[r2SCAN+rVV10] (10-14) NiCl2, ligand transfer Cl* + Al(CH3)3 → CH3* + AlCl(CH3)2, which hands CH3 to a top Ni atom (originally bonded to 5 Cl), periodic surface cell, 1.44 nm² in area (remark: its electronic state is in doubt; the product has a lower form): r(C–Ni) for the newly formed bond, product = 1.96 Å